SevenNet-0 (machine-learned potential) run on (100)-oriented tetragonal germanium(IV) oxide surface, 11.2 Å film finished: E_surf = 0.78 J/m2
WC run on (110)-oriented elemental manganese surface [Fm3̄m], 16.1 Å film (remark: doubtful: it includes the strain energy of another functional's geometry) finished: E_surf = 3.33 J/m2
HSE06 run on 2H-SSeW, 2D sheet, 4 layers (remark: doubtful: the run may have ended in a false, metastable or unconverged electronic or spin state) finished: IP = 5.76 eV
r2SCAN run on (010)-oriented AlAs₂In₂P surface [Cm], 4.2 Å film finished: E_vac − E_CBM = 3.53 eV
PBEsol run on ordered HgTe₀.₇₅S₀.₂₅ [P4̄3m], P dopant on a Te site, 1 in 12 finished: cell length a = 6.311 angstrom, average distance from the dopant site to its 4 nearest neighbors = 2.469 angstrom, volume change per atom = -2.433 %
LDA run on (0001)-oriented GaRu₃ surface [P6₃/mmc], 10.8 Å film finished: DOS near EF (about ±0.2 eV) = 1.313 states/eV per atom
rSCAN run on Ba₂H₃NO₆ [P6̄2m] finished: calculated bandgap energy = 3.08 eV
PBE+rVV10L run on MoReS₂Te₂ [Cm], 2D sheet, 1 layer (remark: doubtful: it includes the strain energy of another functional's geometry) finished: ΔEf = -0.28 eV atom⁻¹
EAM (force field) run on (110)-oriented bcc wolfram surface, 17.9 Å film finished: E_surf = 2.31 J/m2 [measured: W (Im-3m): mean surface energy = 2.9 J/m²]
PBE run on ordered Hf₀.₂Zr₀.₈O₂ [I4/m], Nb dopant on a Hf site, 1 in 4 (remark: doubtful) finished: maximum spin magnetic moment on a single atom = 0.548 μ_B
HSE06@PBE run on MoSTe [Cm] finished: calculated bandgap energy = 1.09 eV
optB88-vdW run on Mo₂ReS₃Se₃ [Cm], 2D sheet, 2 layers (remark: doubtful) finished: workfunction = 4.10 eV
PBE run on Bi2O2Te [I4/mmm] finished: ΔEf = -0.85 eV atom⁻¹
r2SCAN+rVV10 run on ReS₄Sn [P6̄m2], Se dopant on a S site (next to 3 Re), 1 in 16 (remark: doubtful: it includes the strain energy of another functional's geometry) finished: substitutional energy = 0.13 eV
r2SCAN+D3(BJ)-ATM run on wurtzite gallium monophosphide, neutral Ga self-interstitial, 36-atom cell, Ga-rich (remark: doubtful: it includes the strain energy of another functional's geometry) finished: formation energy E_f = 3.61 eV
LDA run on rutile VO2 [P42/mnm], (100) surface, 9.1 Å film finished: workfunction = 5.98 eV [measured: VO2 (P21/c): work function = 4.81 eV]